Calculated properties

DFT-PBE gives HfZr<sub>2</sub>TiN<sub>4</sub> (space group Pmm2, No. 25) a first-shell Ti bond distance (max.) of 2.217 Å. DFT-r2SCAN gives Sr<sub>3</sub>ZrTi<sub>2</sub>O<sub>9</sub> (space group Cmmm, No. 65) (-1.5% biaxial strain in the (001) plane) a first-shell Ti bond distance (max.) of 2.025 Å and a perpendicular strain ε<sub>⊥</sub> along the (001) normal of 0.864 %. DFT-r2SCAN gives Zr<sub>3</sub>TiO<sub>6</sub>Se<sub>2</sub> (space group Pm, No. 6) (at 6 GPa) a first-shell Ti bond distance (max.) of 2.081 Å and a volume change of -5.532 %. DFT-r2SCAN predicts that TiRu<sub>3</sub>Al<sub>6</sub> (space group Amm2, No. 38) (+1% biaxial strain in the (010) plane) has a first-shell Ti bond distance (max.) of 3.154 Å and a perpendicular strain ε<sub>⊥</sub> along the (010) normal of -0.648 %. DFT-r2SCAN predicts that ordered Zr<sub>0.5</sub>Ti<sub>0.5</sub>Si (space group Pmmm, No. 47) (at 4 GPa) has a first-shell Ti bond distance (max.) of 2.896 Å and a volume change of -3.142 %. DFT-PBEsol predicts that ordered Zr<sub>1.5</sub>Ti<sub>0.5</sub>N (space group Pm, No. 6) (-2.4% biaxial strain in the (010) plane) has a first-shell Ti bond distance (max.) of 2.104 Å and a perpendicular strain ε<sub>⊥</sub> along the (010) normal of 1.482 %. DFT-r2SCAN gives HfTaTi<sub>2</sub>O<sub>8</sub> (space group Pmmm, No. 47) a first-shell Ti bond distance (max.) of 2.042 Å. DFT-r2SCAN predicts that HfZrTi<sub>2</sub>Se<sub>8</sub> (space group C222, No. 21) has a first-shell Ti bond distance (max.) of 2.609 Å. DFT-PBE gives TiMn<sub>5</sub>Sn<sub>2</sub> (space group Amm2, No. 38) (+1.5% biaxial strain in the (100) plane) (remark: doubtful) a first-shell Ti bond distance (max.) of 3.065 Å and a perpendicular strain ε<sub>⊥</sub> along the (100) normal of -0.886 %. DFT-PBE gives ZrTiSi4 (space group Amm2) (-0.5% uniaxial strain along [010]) a first-shell Ti bond distance (max.) of 2.794 Å and a mean strain normal to the load axis of 0.143 %. DFT-PBEsol gives TiNb<sub>2</sub>N<sub>3</sub> (space group C2/m, No. 12) (+0.5% biaxial strain in the (001) plane) a first-shell Ti bond distance (max.) of 2.129 Å and a perpendicular strain ε<sub>⊥</sub> along the (001) normal of -0.394 %. DFT-PBE predicts that HfTi3O8 (space group C2/m) (-0.8% uniaxial strain along [001]) has a first-shell Ti bond distance (max.) of 2.039 Å and a mean strain normal to the load axis of 0.289 %.